| Formula | Case | Theory | Remark | Result |
|---|---|---|---|---|
| N on Si's site near the interface of pseudomorphic Si0.75Ge0.25 on Si(001) | 7.9 Å into the Si0.75Ge0.25 from interface 1, at a site bonded to 1 Ge + 3 Si, Fermi level at the VBM of Si0.75Ge0.25, against N2 molecules and Si | HISS | one site in one model; not checked against measurements | formation energy (q = +1) 1.61 eV; formation energy (q = 0) 1.80 eV; formation energy (q = -1) 2.64 eV |
| interstitial H near the interface of SiO2 on relaxed Si0.75Ge0.25(001) | 0.2 Å into the Si0.75Ge0.25 from interface 1, bonded to 2 Si at charge +1, bonded to 1 Si at charge -1 | DFT-r2SCAN | one site in one model; its depth differs with its charge; the same calculation in HSE06 missed its lab check | effective Hubbard correlation energy U of the defect at charge 0 -0.33 eV |
| T-phase (P42/nmc) Hf0.5Zr0.5O2 (001) film with 6 layers of metal ions and vacuum on both sides | indexed on a 3.6 × 3.6 × 5.2 Å cell, Hf and Zr in alternate planes, with 4 H2O taken up on each face per 26 Å² cell | r2SCAN+rVV10 | not checked against measurements; it may have no barrier to the lower form; some molecules are loosely bound and turn easily; sensitive to the arrangement of H; only metastable | vacuum-level difference ΔE_vac between the two sides (absolute value) 0.08 eV |
| adsorbed Si2H6 → adsorbed SiH3SiH2 + adsorbed H on Co/Si-terminated CoSi(100) bearing 0.6 iPr-dad ligands per nm² | 1.56 nm² cell, iPr-dad: 1,4-diisopropyl-1,4-diazabutadiene | RPBE//rev-vdW-DF2 | - | Ea,rev (from separately adsorbed products) 0.76 eV; Ea,app (from the gas-phase reactant) -0.96 eV |